- CrAu14Sb (space group Amm2): DFT (r2SCAN) density of states at the Fermi energy including spin-orbit interaction 0.31 per eV per atom